First-principles data

Ru(CH2CHCHCH)* → Ru* + CH2CHCHCH* on the Ru(10-11) surface by harmonic transition-state theory on RPBE//rev-vdW-DF2 (remark: the barrier may be too low, as DFT didn't follow the whole path) -> log10(k_f/s⁻¹) at 200 °C 3.0, log10(k_f/s⁻¹) at 300 °C 4.7, log10(k_f/s⁻¹) at 400 °C 5.9, log10 of the backward rate constant in site⁻¹ s⁻¹ at 300 °C and unit coverages 4.8